Computed values

Formula	Space group	Method	Remark	top zone-centre optical mode [cm^-1]
AlAuSr2	R3m, rhombohedral	WC	without LO-TO splitting	276